DFT results

A Co dopant on a Cu site (Co(Cu)) in cuprite (Cu₂O) was studied in r2SCAN meta-GGA, where its shortest Co–O bond length, q = +1 equals 1.84 Å, its displacement of Co from the lattice site in charge state +1 equals 0.00 Å, its shortest Co–O bond length, q = 0 equals 1.84 Å and its displacement of Co from the lattice site in charge state 0 equals 0.00 Å.
Co on Ga's site in ZnInGaO4 (R3m) was studied in DD-RSH-CAM (remark: this charge state isn't settled), where its shortest Co–O bond length, q = +4 equals 1.81 Å, its displacement of Co from the lattice site in charge state +4 equals 0.26 Å, its shortest Co–O bond length, q = +1 equals 1.82 Å, its displacement of Co from the lattice site in charge state +1 equals 0.27 Å, its shortest Co–O bond length, q = 0 equals 1.85 Å and its displacement of Co from the lattice site in charge state 0 equals 0.05 Å.
Within DD-RSH-CAM, Co on Zn's site in wurtzite ZnO (P63mc) is found to have a shortest Co–O bond length, q = +3 of 1.78 Å, a displacement of Co from the lattice site in charge state +3 of 0.01 Å, a shortest Co–O bond length, q = +1 of 1.86 Å, a displacement of Co from the lattice site in charge state +1 of 0.02 Å, a shortest Co–O bond length, q = 0 of 1.98 Å and a displacement of Co from the lattice site in charge state 0 of 0.01 Å.
Within HSE06 hybrid DFT, Co on Zr's site in monoclinic ZrO2 (P21/c) is found to have a shortest Co–O bond length, q = +3 of 1.70 Å, a displacement of Co from the lattice site in charge state +3 of 0.76 Å, a shortest Co–O bond length, q = +2 of 1.80 Å, a displacement of Co from the lattice site in charge state +2 of 0.46 Å, a shortest Co–O bond length, q = -1 of 1.92 Å and a displacement of Co from the lattice site in charge state -1 of 0.18 Å.
Interstitial Co in rutile TiO2 (P42/mnm) was studied in r2SCAN meta-GGA, where its shortest Co–O bond length, q = +4 equals 1.84 Å, its shortest Co–O bond length, q = +3 equals 1.84 Å, its shortest Co–O bond length, q = +2 equals 1.84 Å and its shortest Co–O bond length, q = +1 equals 1.93 Å.
Within r2SCAN meta-GGA, Co on Ba's site in tetragonal BaTiO3 (P4mm) (remark: the perfect host is probably unstable at 0 K) is found to have a shortest Co–O bond length, q = +2 of 1.78 Å, a displacement of Co from the lattice site in charge state +2 of 1.45 Å, a shortest Co–O bond length, q = +1 of 1.84 Å, a displacement of Co from the lattice site in charge state +1 of 1.39 Å, a shortest Co–O bond length, q = 0 of 2.02 Å and a displacement of Co from the lattice site in charge state 0 of 1.14 Å.
Within HSE06 hybrid DFT, Co on Sn's site in rutile SnO2 (P42/mnm) is found to have a shortest Co–O bond length, q = +3 of 1.76 Å, a displacement of Co from the lattice site in charge state +3 of 0.27 Å, a shortest Co–O bond length, q = 0 of 1.92 Å, a displacement of Co from the lattice site in charge state 0 of 0.00 Å, a shortest Co–O bond length, q = -1 of 2.01 Å and a displacement of Co from the lattice site in charge state -1 of 0.00 Å.